{"formula": "bare (0001) face of ruthenium", "case": "reaction RuCpEt(CO)2 → Ru(C5H5)Et(CO)* + CO* (RuCpEt(CO)2 = dicarbonyl(cyclopentadienyl)(ethyl)ruthenium), 1.01 nm² cell", "xc": "r²SCAN+rVV10", "Ru–C separation at the saddle point for the bond that breaks [Å]": 2.29, "lower bound on the magnitude of the imaginary vibrational frequency at the transition state [cm⁻¹]": 35}